Computed values

HSE06 ΔSCF on r2SCAN geometries run on amorphous InGaZnO_x (In/Ga/Zn molar ratio 1/3/6), Ga atom (with a share of the trapped electrons; neighbours O at 1.88, 1.89 and 1.96 Å; nearest metal Ga at 2.39 Å; 1.73 Å from the defect) at an O vacancy with one H 3.7 Å away (charge -1; as H on metal; the missing O was bonded to 1 Ga and 3 Zn; the metals nearest to the vacant site are Ga at 1.3 Å, Ga at 1.7 Å, Zn at 2.3 Å, Zn at 3.3 Å and Zn at 3.4 Å) (remark: not checked against measurements; a learned potential made the glass; metals trap two of the electrons, and in HSE06 such forms are almost never as stable as charge +1; without the cell's charged background, about 0.2 eV higher per unit of positive charge) finished: Ga 2p binding energy relative to the average for gallium in the defect-free film = -0.18 eV
r2SCAN with semicore states run on amorphous In-Zn oxide (In:Zn = 1:2), Zn atom (bonded to 4 O at 1.95 to 1.98 Å), defect-free, quenched sample 4 (remark: such values missed their lab check; a learned potential made the glass) finished: zinc-67 quadrupolar coupling C_Q = -11.1 MHz
r2SCAN ΔSCF run on metal–insulator–metal stack of o-Hf0.5Zr0.5O2 with W(001) as both electrodes, added F atom (bonded to 2 Hf at 2.17 to 2.24 Å and 1 W at 2.20 Å; 2.1 Å into the orthorhombic Hf0.5Zr0.5O2 from the electrode's outer plane that the polarization points towards) at F on O's site (2.1 Å into the orthorhombic Hf0.5Zr0.5O2 from the electrode's outer plane that the polarization points towards) in a stack (remark: atoms' shifts narrowly missed their lab check; one small model of the interface; the oxide's binding energies are probably too high) finished: Fermi-level-referenced F 1s binding energy (calibrated with one measured line) = 686.25 eV
harmonic transition-state theory on r2SCAN+rVV10//rev-vdW-DF2 run on elementary step Co(CO)3(NO)* ⟶ Co(CO)3* + NO* on CoSi2(111) (Si termination) precovered with 5.4 CH3/nm², 1.12 nm² cell (remark: the same calculation in rev-vdW-DF2 missed its lab check on clean surfaces' barriers; the surface itself rearranges; any barrier to entering the layer is left out; may be too fast, as any rise to the separated fragments isn't counted) finished: log10 of the reactive uptake coefficient at 300 °C, excluding site blocking by the layer = 0.0
PBEsol run on AlAs (F-43m), in shear on (111) along [-1-12], other stresses relaxed (remark: not checked against measurements; in r2SCAN an instability sets in before the peak) finished: engineering shear strain γ at the ideal shear strength = 28 %
LAK on r2SCAN geometries run on low-density a-InGaZnO4 (ρ = 5.24 g/cm³), O atom (neighbours Ga at 1.87 Å (which has 4 O), Ga at 1.87 Å (4 O), In at 2.20 Å (3 O); 3.92 Å from the defect) at an O vacancy holding one H (charge 0; as H on metal; the missing O was bonded to 1 In and 2 Zn; nearest metals Zn at 1.6 Å, Zn at 2.0 Å, In at 2.1 Å, Zn at 3.8 Å and In at 4.0 Å) (remark: a learned potential made the glass; it may ionize in a larger cell; this form is never the stable one in HSE06) finished: atomic s spin population ρ_s in the PAW sphere = 0.012 electrons, α minus β p-electron population in the atom's PAW sphere = 0.045 electrons
HSE06 at r2SCAN's lattice run on cubic Sc2O3, complex formed by fluorine replacing oxygen and aluminum replacing scandium (FO–AlSc), charge 0, C1 symmetry, atom: the defect's Al, with 5 O and 1 F as neighbours finished: ω_E (stiffest axis, all other atoms clamped) = 429 cm⁻¹
r2SCAN+rVV10 on rev-vdW-DF2 geometries run on bare Al(111) substrate, ordered monolayer of the phosphonic acid C6H6F9O3P (R-PO(OH)2 → RPO3H* + ½ H2, R = 1H,1H,2H,2H-perfluorohexyl), 3.63 molecules per nm², 1 per cell (remark: not checked against measurements) finished: work function Φ of the uncoated substrate = 4.17 eV